{"compound": "In6AlP5Sb2", "space_group": "P1", "system": "germanium-on-antimony substitution (site 1 of 2), 1 out of 4", "method": "LDA", "remark": "doubtful", "M_tot per cell [μB]": 0.216, "largest single-site spin moment (m_max) [μB]": 0.079}
{"compound": "Pd-Ga-Sn compound Pd9GaSn2", "space_group": "P4/mmm", "method": "HSE06", "C33 [GPa]": 208.3, "C44 [GPa]": 72.94, "νH": 0.359}